{"compound": "CrFe2Ru", "space_group": "I4/mmm", "method": "PBEsol", "remark": "doubtful", "formation energy per atom [eV/atom]": 0.07}
{"compound": "Al₂AsGaN₂", "space_group": "P3m1, No. 156", "system": "(10-10)-plane biaxial strain: +1.5%, cell clamped out of plane", "method": "r2SCAN", "DOS near EF (about ±0.4 eV) [states/eV per atom]": 0.113, "energy relative to the unstrained structure [meV/atom]": 5.625, "mean in-plane stress σ∥ (positive = tensile) [GPa]": 4.364}
{"compound": "CaSr3Pd", "space_group": "I4mm", "method": "PET-MAD-S 1.6 (machine-learned potential)", "VRH shear modulus G [GPa]": 9.60, "Young's modulus E in the Hill approximation [GPa]": 24.01, "C11 [GPa]": 36.95, "C12 [GPa]": 10.34, "C13 [GPa]": 8.65, "C33 [GPa]": 21.01}
{"compound": "AgHg2GaSe2S2", "space_group": "P1", "method": "PET-OMAD-S (machine-learned potential)", "remark": "without LO-TO splitting", "ω_max(Γ) [cm⁻¹]": 319}
{"compound": "Ir₂MgSc₄", "space_group": "R-3m, No. 166", "method": "N12", "volume [Å3/atom]": 19.2}
{"compound": "InPd₂Sr", "space_group": "P6₃/mmc, No. 194", "method": "TASK", "DOS near EF (about ±0.2 eV) [states/eV per atom]": 0.423}
{"compound": "1T-niobium ditelluride", "system": "under uniaxial strain of -1.6% in the [11-20] direction", "method": "r2SCAN+D3(BJ)", "calculated electronic band gap [eV]": 0.00, "lab value": "unstrained NbTe2 (phase not stated): band gap 0 eV (metallic, no gap)"}
{"compound": "rubidium tetrafluoroaurate", "space_group": "P4/mmm, No. 123", "system": "under 2.5 GPa", "method": "r2SCAN", "remark": "doubtful", "minimum first-shell distance around Au [Å]": 1.973}